Computed values

1. amorphous In-Ga oxide (In:Ga = 1:1), In atom (bonded to 5 O and 1 H; to 6 O without the defect; 2.26 Å from the defect) at an O vacancy holding one H (charge +1; as H on metal; the missing O was bonded to 3 In and 1 Ga; nearest metals Ga at 1.9 Å, In at 2.3 Å, In at 2.6 Å, In at 2.7 Å and Ga at 3.6 Å): LAK on r²SCAN geometries (remark: such values missed their lab check, which had only other elements; a learned potential made the glass) indium-115 quadrupolar coupling C_Q 188 MHz
2. a-In–Ga–Zn–O with cation ratio In:Ga:Zn = 5:1:3, In atom (bonded to 5 O at 2.08 to 2.21 Å), quenched sample no. 6, free of defects: DFT (r2SCAN) (remark: such values missed their lab check, which had only other elements; a learned potential made the glass) indium-115 quadrupolar coupling C_Q 291 MHz, quadrupolar asymmetry parameter ηQ 0.28
3. a-In–Ga–Zn–O with cation ratio In:Ga:Zn = 2:1:3, In atom (bonded to 6 O; 3.51 Å from the defect) at an O vacancy (charge 0; the missing O was bonded to 2 In and 2 Zn; nearest metals Zn at 1.4 Å, In at 1.8 Å, Zn at 1.9 Å, In at 2.5 Å and In at 3.5 Å): DFT (r2SCAN) (remark: such values missed their lab check, which had only other elements; a learned potential made the glass; the sign means little, as η is near 1) indium-115 quadrupolar coupling C_Q -80 MHz, quadrupolar asymmetry parameter ηQ 0.91
4. amorphous In-Ga mixed oxide with a molar In-to-Ga ratio of 2:1, In atom (bonded to 6 O at 2.09 to 2.65 Å), quenched sample no. 3, free of defects: HSE06 on r²SCAN geometries (remark: such values missed their lab check, which had only other elements; a learned potential made the glass) indium-115 quadrupolar coupling C_Q -193 MHz
5. amorphous InGaZnO4, In atom (bonded to 6 O; 2.69 Å from the defect) at interstitial H (charge +1; as a hydroxyl; nearest metals Ga at 2.6 Å, In at 2.7 Å, In at 2.7 Å, Ga at 3.0 Å and Zn at 3.4 Å): HSE06 on r²SCAN geometries (remark: such values missed their lab check, which had only other elements; a learned potential made the glass; includes a lasting rearrangement of the glass) indium-115 quadrupolar coupling C_Q -262 MHz
6. amorphous In-Ga mixed oxide with a molar In-to-Ga ratio of 3:1, In atom (bonded to 5 O; 2.85 Å from the defect) at interstitial H (charge -1; as a hydroxyl; nearest metals In at 2.5 Å, Ga at 2.7 Å, In at 2.8 Å, In at 2.8 Å and In at 3.1 Å): LAK on r²SCAN geometries (remark: such values missed their lab check, which had only other elements; a learned potential made the glass; metals trap two of the electrons, and in HSE06 such forms are almost never as stable as charge +1) indium-115 quadrupolar coupling C_Q -253 MHz
7. amorphous In-Zn mixed oxide with a molar In-to-Zn ratio of 2:1, In atom (neighbours O at 2.05, 2.09, 2.10, 2.14 and 2.40 Å; nearest metal Zn at 2.95 Å; 3.5 Å from the defect) at interstitial H (charge +1; as a hydroxyl; nearest metals Zn at 2.4 Å, In at 2.6 Å, In at 2.8 Å, In at 2.8 Å and In at 3.4 Å): HSE06 on r²SCAN geometries (remark: such values missed their lab check, which had only other elements; a learned potential made the glass; includes a lasting rearrangement of the glass) indium-115 quadrupolar coupling C_Q -265 MHz, quadrupolar asymmetry parameter ηQ 0.63
8. amorphous In-Zn oxide (In:Zn = 1:1), In atom (bonded to 6 O; 3.56 Å from the defect) at an O vacancy holding two H (charge +2; as one H on metal and a hydroxyl; the missing O was bonded to 3 In and 1 Zn; nearest metals Zn at 1.8 Å, In at 2.2 Å, In at 2.3 Å, In at 2.8 Å and In at 3.0 Å): LAK on r²SCAN geometries (remark: such values missed their lab check, which had only other elements; a learned potential made the glass) indium-115 quadrupolar coupling C_Q 233 MHz
9. amorphous In-Ga-Zn oxide (In:Ga:Zn = 5:1:6), In atom (bonded to 5 O at 2.05 to 2.39 Å), defect-free, quenched sample 6: DFT (r2SCAN) (remark: such values missed their lab check, which had only other elements; a learned potential made the glass) indium-115 quadrupolar coupling C_Q -121 MHz, quadrupolar asymmetry parameter ηQ 0.57
10. amorphous In-Zn mixed oxide with a molar In-to-Zn ratio of 5:1, In atom (neighbours O at 2.11, 2.19, 2.24, 2.39 and 2.45 Å; H at 1.77 Å; nearest metal In at 3.30 Å; 1.77 Å from the defect) at an O vacancy holding two H (charge 0; as two H on metals; the missing O was bonded to 2 In and 1 Zn; nearest metals Zn at 1.9 Å, In at 2.2 Å, In at 2.4 Å, Zn at 3.2 Å and In at 3.4 Å): LAK on r²SCAN geometries (remark: such values missed their lab check, which had only other elements; a learned potential made the glass; the structure isn't a minimum in HSE06) indium-115 quadrupolar coupling C_Q -398 MHz, quadrupolar asymmetry parameter ηQ 0.14
11. a-In–Ga–Zn–O with cation ratio In:Ga:Zn = 2:1:2, In atom (bonded to 5 O; 2.98 Å from the defect) at interstitial H (charge -1; as a hydroxyl; nearest metals In at 2.6 Å, In at 2.7 Å, Ga at 2.7 Å, In at 2.8 Å and In at 3.0 Å): DFT (r2SCAN) (remark: such values missed their lab check, which had only other elements; a learned potential made the glass; it may ionize in a larger cell; metals trap two of the electrons, and in HSE06 such forms are almost never as stable as charge +1; includes a lasting rearrangement of the glass) indium-115 quadrupolar coupling C_Q -166 MHz, quadrupolar asymmetry parameter ηQ 0.66
12. amorphous In2O3, In atom (bonded to 6 O at 2.15 to 2.38 Å) (the higher in coupling of 2 such), quenched sample no. 5, free of defects: HSE06 on r²SCAN geometries (remark: such values missed their lab check, which had only other elements; a learned potential made the glass) indium-115 quadrupolar coupling C_Q 169 MHz
13. a-In–Ga–Zn–O with cation ratio In:Ga:Zn = 3:1:1, In atom (bonded to 6 O at 2.07 to 2.40 Å), quenched sample no. 8, free of defects: DFT (r2SCAN) (remark: such values missed their lab check, which had only other elements; a learned potential made the glass) indium-115 quadrupolar coupling C_Q 131 MHz, quadrupolar asymmetry parameter ηQ 0.82
14. a-In–Ga–Zn–O with cation ratio In:Ga:Zn = 4:1:1, In atom (bonded to 4 O; to 6 O without the defect; 2.71 Å from the defect) at an O vacancy holding one H (charge -1; as H on metal; the missing O was bonded to 4 In; nearest metals In at 1.6 Å, In at 2.0 Å, In at 2.3 Å, In at 2.7 Å and In at 3.8 Å): LAK on r²SCAN geometries (remark: such values missed their lab check, which had only other elements; a learned potential made the glass; it may ionize in a larger cell; metals trap two of the electrons, and in HSE06 such forms are almost never as stable as charge +1) indium-115 quadrupolar coupling C_Q -164 MHz
15. a-In–Ga–Zn–O with cation ratio In:Ga:Zn = 3:2:1, In atom (bonded to 6 O; to 5 O without the defect; 2.59 Å from the defect) at interstitial H (charge -1; as a hydroxyl; nearest metals In at 2.5 Å, In at 2.6 Å, Ga at 2.6 Å, In at 2.6 Å and In at 2.8 Å): DFT (r2SCAN) (remark: such values missed their lab check, which had only other elements; a learned potential made the glass; it may ionize in a larger cell; metals trap two of the electrons, and in HSE06 such forms are almost never as stable as charge +1) indium-115 quadrupolar coupling C_Q 216 MHz, quadrupolar asymmetry parameter ηQ 0.68
16. amorphous In-Ga-Zn oxide (In:Ga:Zn = 2:3:1), In atom (bonded to 5 O at 2.04 to 2.14 Å), defect-free, quenched sample 5: DFT (r2SCAN) (remark: such values missed their lab check, which had only other elements; a learned potential made the glass) indium-115 quadrupolar coupling C_Q 180 MHz, quadrupolar asymmetry parameter ηQ 0.56
17. a-In–Ga–Zn–O with cation ratio In:Ga:Zn = 1:4:1, In atom (bonded to 5 O; 3.39 Å from the defect) at an O vacancy holding two H (charge 0; as two H on metals; the missing O was bonded to 1 In, 1 Ga and 1 Zn; nearest metals Zn at 2.1 Å, Ga at 2.2 Å, In at 2.6 Å, Ga at 2.8 Å and Zn at 3.1 Å): DFT (r2SCAN) (remark: such values missed their lab check, which had only other elements; a learned potential made the glass) indium-115 quadrupolar coupling C_Q 316 MHz, quadrupolar asymmetry parameter ηQ 0.70
18. amorphous In-Ga-Zn oxide (In:Ga:Zn = 10:1:1), In atom (bonded to 5 O; 2.49 Å from the defect) at an O vacancy holding one H (charge +1; as H on metal; the missing O was bonded to 4 In; nearest metals In at 2.0 Å, In at 2.5 Å, In at 2.6 Å, In at 3.4 Å and In at 4.2 Å): LAK on r²SCAN geometries (remark: such values missed their lab check, which had only other elements; a learned potential made the glass; the sign means little, as η is near 1) indium-115 quadrupolar coupling C_Q -190 MHz
19. a-In–Ga–Zn–O with cation ratio In:Ga:Zn = 2:1:1, In atom (bonded to 5 O; 3.38 Å from the defect) at two interstitial H from a split H2 (charge 0; as one H on metal and a hydroxyl; the metals nearest to either H are In at 1.7 Å, Zn at 2.5 Å, Ga at 2.6 Å, In at 2.6 Å and Ga at 3.0 Å): DFT (r2SCAN) (remark: such values missed their lab check, which had only other elements; a learned potential made the glass; the structure isn't a minimum in HSE06) indium-115 quadrupolar coupling C_Q -504 MHz, quadrupolar asymmetry parameter ηQ 0.42
20. a-In–Ga–Zn–O with cation ratio In:Ga:Zn = 1:2:1, In atom (bonded to 6 O; 3.90 Å from the defect) at an O vacancy holding one H (charge +1; as H on metal; the missing O was bonded to 1 In and 2 Ga; nearest metals Ga at 1.8 Å, In at 2.3 Å, Zn at 2.8 Å, Zn at 2.8 Å and Zn at 3.1 Å): DFT (r2SCAN) (remark: such values missed their lab check, which had only other elements; a learned potential made the glass) indium-115 quadrupolar coupling C_Q 148 MHz, quadrupolar asymmetry parameter ηQ 0.74
21. amorphous In-Ga mixed oxide with a molar In-to-Ga ratio of 1:2, In atom (bonded to 5 O; 3.12 Å from the defect) at an O vacancy holding one H (charge +1; as H on metal; the missing O was bonded to 2 In and 1 Ga; nearest metals Ga at 1.9 Å, In at 2.7 Å, Ga at 3.0 Å, Ga at 3.2 Å and In at 3.2 Å): DFT (r2SCAN) (remark: such values missed their lab check, which had only other elements; a learned potential made the glass) indium-115 quadrupolar coupling C_Q 199 MHz, quadrupolar asymmetry parameter ηQ 0.73
22. amorphous In-Ga-Zn oxide (In:Ga:Zn = 1:1:4), In atom (bonded to 5 O at 2.10 to 2.24 Å), defect-free, quenched sample 6: DFT (r2SCAN) (remark: such values missed their lab check, which had only other elements; a learned potential made the glass) indium-115 quadrupolar coupling C_Q -101 MHz, quadrupolar asymmetry parameter ηQ 0.78
23. a-In–Ga–Zn–O with cation ratio In:Ga:Zn = 4:2:3, In atom (bonded to 4 O; to 5 O without the defect; 2.52 Å from the defect) at an O vacancy with one H 2.8 Å away (charge -1; as H on metal; the missing O was bonded to 3 In; the metals nearest to the vacant site are In at 1.9 Å, In at 2.0 Å, In at 2.5 Å, In at 3.1 Å and In at 3.2 Å): LAK on r²SCAN geometries (remark: such values missed their lab check, which had only other elements; a learned potential made the glass; metals trap two of the electrons, and in HSE06 such forms are almost never as stable as charge +1) indium-115 quadrupolar coupling C_Q 250 MHz
24. amorphous In-Zn mixed oxide with a molar In-to-Zn ratio of 1:2, In atom (bonded to 5 O; 3.18 Å from the defect) at an O vacancy holding two H (charge 0; as two H on metals; the missing O was bonded to 2 In and 2 Zn; nearest metals Zn at 1.9 Å, In at 2.4 Å, Zn at 2.6 Å, In at 2.8 Å and Zn at 3.0 Å): HSE06 on r²SCAN geometries (remark: such values missed their lab check, which had only other elements; a learned potential made the glass) indium-115 quadrupolar coupling C_Q 295 MHz